PBE gives the (11-20) surface of PtCu2 (space group P-3m1) (6.7 Å film) a workfunction of 4.7 eV.